Computed values

Formula	Space group	Case	Functional	Result
Cs7Cu6F19	P21/c	-	r2SCAN+U	average partial charge on cesium by Bader partitioning 0.93 e; average partial charge on copper by Bader partitioning 1.40 e; average partial charge on fluorine by Bader partitioning -0.78 e
CsMnGaF$_{6}$	#74	-	r2SCAN+U	mean Cs Bader volume 38.5 Å^3; mean Mn Bader volume 9.9 Å^3; mean Ga Bader volume 6.4 Å^3; mean F Bader volume 15.0 Å^3
Be$_{2}$NpI$_{8}$	#12	Np-237 Moessbauer spectrometry	r2SCAN+rVV10	isomeric shift of Np referred to NpAl$_{2}$ 3 mm/s
CsU$_{2}$O$_{4}$F$_{5}$	#63	-	r2SCAN	mean Cs Bader volume 37.8 Å^3; mean U Bader volume 14.3 Å^3; mean O Bader volume 19.2 Å^3; mean F Bader volume 14.8 Å^3
Ti3AuC2	P63/mmc	-	r2SCAN	occupation n_3d per Ti atom 2.8; titanium 3d band centre (filled states only, Fermi level at zero) -2.71 eV; occupation n_5d per Au atom 9.6; gold 5d band centre (filled states only, Fermi level at zero) -4.74 eV; occupation n_2p per C atom 3.4; carbon 2p band centre (filled states only, Fermi level at zero) -3.35 eV
Li$_{2}$AcInS$_{4}$	#121	-	r2SCAN shifted to the HSE06 gap	refractive index in the long-wavelength limit 2.29; electronic dielectric constant 5.26; refractive index n (λ = 589 nm) 2.40; long-wavelength refractive-index anisotropy 0.026; Δn at 589 nm 0.039; Abbe number 17
PrRh2Sn4	Pnma	Mössbauer signal from 119Sn nuclei	r2SCAN	average Mössbauer isomer shift (IS) referenced to CaSnO$_{3}$ or SnO$_{2}$ 1.88 mm/s
SrAg2Ga3	Cmcm	-	r2SCAN	mean Sr Bader volume 20.7 Å^3; mean Ag Bader volume 21.4 Å^3; mean Ga Bader volume 20.7 Å^3